Computed values

reaction TiCpCl* → Ti(Cp)* + Cl* on Al-terminated Al3Ti(110)
functional: optB88-vdW//rev-vdW-DF2
remark: this method puts whole depositions too far uphill
ΔE of reaction with adsorbates at infinite separation: 0.13 eV